[rev-vdW-DF2 in Quantum ESPRESSO on VASP's geometries] parallel bilayer of CdI2-type ZnBr2 on SnSe2 midway between AbC AbC and AbC BcA stacking, stacking written from the bottom layer up, anion sites capitalized, lattice mismatch fully accommodated by strain (remark: not checked against measurements; sensitive to the choice of valence shells): ΔE_stack vs. AbC AbC = 14.09 meV per unit cell
[r²SCAN+rVV10] upper-layer-shifted HfSSe/SnS2 bilayer, 5/12 of the long diagonal from AbC CaB, with HfSSe on top ordered S-Hf-Se from the bottom, heterostructure strained to a common lattice, labels start at the bottom plane, capital letters mark anions, AbC AbC stacking sits at 1/3 (remark: not checked against measurements): ΔE_stack vs. AbC AbC = 10.05 meV per unit cell, interlayer spacing d (between the facing atomic planes) = 3.104 Å, Δφ (electrostatic potential in vacuum, above minus below) = -16.5 mV
[DFT (LDA)] a bilayer of SnSSe (Se-Sn-S from the bottom) on SnSSe (S-Sn-Se from the bottom) in AbC BcA stacking, sites lettered from the bottom, anions in capitals (remark: not checked against measurements): ΔE_stack vs. AbC AbC = 30.91 meV per unit cell, interlayer spacing d (between the facing atomic planes) = 3.006 Å, wavenumber of the rigid-layer shear mode = 14.7 cm⁻¹, rigid-layer breathing mode frequency = 28.8 cm⁻¹
[rev-vdW-DF2] SnSSe (S/Sn/Se, bottom to top) atop monolayer ZrS2, AbC CaB stacking, stacking written from the bottom layer up, anion sites capitalized, lattice mismatch fully accommodated by strain (remark: not checked against measurements; sensitive to the choice of valence shells): ΔE_stack vs. AbC AbC = 81.16 meV per unit cell, interlayer spacing d (between the facing atomic planes) = 3.541 Å
[optB86b-vdW] a parallel bilayer of MgCl2 on SnS2 midway between AbC AbC and AbC BcA stacking, sites lettered from the bottom, anions in capitals, strained to a common lattice (remark: not checked against measurements): ΔE_stack vs. AbC AbC = 12.30 meV per unit cell, interlayer spacing d (between the facing atomic planes) = 3.200 Å, Δφ (electrostatic potential in vacuum, above minus below) = 94.7 mV
[r²SCAN+rVV10] PtSSe-on-PtSe2 bilayer with the PtSSe layer ordered Se-Pt-S upward, in the intermediate stacking midway between AbC AbC and AbC BcA, stacking written from the bottom layer up, anion sites capitalized, lattice mismatch fully accommodated by strain (remark: not checked against measurements): ΔE_stack vs. AbC AbC = 22.92 meV per unit cell, interlayer spacing d (between the facing atomic planes) = 3.229 Å, Δφ (electrostatic potential in vacuum, above minus below) = -712.1 mV
[r²SCAN+rVV10] a bilayer of PtSSe (S-Pt-Se from the bottom) on SnS2 with its upper layer shifted 7/12 of the cell's long diagonal from AbC CaB stacking, sites lettered from the bottom, anions in capitals, strained to a common lattice, AbC AbC is at 1/3 (remark: not checked against measurements): ΔE_stack vs. AbC AbC = 12.10 meV per unit cell, interlayer spacing d (between the facing atomic planes) = 3.047 Å, Δφ (electrostatic potential in vacuum, above minus below) = 652.6 mV
[DFT (LDA)] ZrSSe-on-SnSe2 bilayer with the ZrSSe layer ordered Se-Zr-S upward, in the intermediate stacking midway between AbC AbC and AbC BcA, stacking written from the bottom layer up, anion sites capitalized, lattice mismatch fully accommodated by strain (remark: not checked against measurements): ΔE_stack vs. AbC AbC = 30.78 meV per unit cell, interlayer spacing d (between the facing atomic planes) = 2.967 Å, Δφ (electrostatic potential in vacuum, above minus below) = 59.0 mV
[DFT (LDA)] PtSSe-on-PtS2 bilayer with the PtSSe layer ordered Se-Pt-S upward, in the intermediate stacking midway between AbC AbC and AbC BcA, stacking written from the bottom layer up, anion sites capitalized, lattice mismatch fully accommodated by strain (remark: not checked against measurements): ΔE_stack vs. AbC AbC = 72.75 meV per unit cell, interlayer spacing d (between the facing atomic planes) = 2.926 Å, Δφ (electrostatic potential in vacuum, above minus below) = -491.2 mV